* Y2Bi2O7 (P21), (10-1) surface: DFT (r2SCAN) surface energy σ 0.73 J m-2
* olivine-type Mg2GeSe4: DFT (r2SCAN) density ρ 4.33 g/cm3, decomposition energy ΔE_d (compound minus competing phases) -14 meV/atom, cohesive energy (E_coh) 3.48 eV/atom